Cl on O's site in amorphous In-Ga oxide (In:Ga = 1:1) by DD-PBE0 (remark: a learned potential made the glass; not checked against measurements) -> standard deviation over sites of the reaction energy for filling the O vacancy from ½Cl₂ (charge +2 when empty, +1 when filled, Fermi level at the CBM) 0.63 eV